According to r²SCAN+rVV10, the (10-17) surface plane of rhombohedral K2Hg3Sn2 (R-3m) has a surface energy per unit area of 0.29 J/m2.
According to r²SCAN+rVV10, the (331) surface plane of half-Heusler LiMgBi (F-43m) has a surface energy per unit area of 0.58 J/m2.